First-principles data

Within SCAN, ZrTi5 in P-6m2 (+3% uniaxial strain along [11-20]) is found to have a N(E) within ~0.2 eV of EF of 0.941 states/eV per atom.

Within DFT-PBE, Ni4ZnPb in P-6m2, hexagonal (remark: doubtful) is found to have a N(E) within ~0.2 eV of EF of 0.679 states/eV per atom.

Within DFT (r2SCAN), Pb2SnNbO6 in P4/mmm, tetragonal (P = 15 GPa) is found to have a N(E) within ~0.2 eV of EF of 0.401 states/eV per atom.

Within DFT-PBE, YFeO3 in Pm-3m, cubic is found to have a N(E) within ~0.2 eV of EF of 0.506 states/eV per atom, a spin polarisation in the vicinity of the Fermi level of -68.03 % and a largest local spin magnetic moment μ_spin of 2.361 Bohr magnetons.